DFT results

crystal, symmetry, theory, ionisation energy of a hydrogen-like donor [meV], a_B* of a hydrogen-like donor [Å], static permittivity ε_s in the screened Coulomb potential of a point charge
Cu2CdSiSe3S, Cm, r2SCAN, 17.0, 39.5, 10.7
Na2PbIn2O6, C2/m, r2SCAN, 70.3, 11.0, 9.4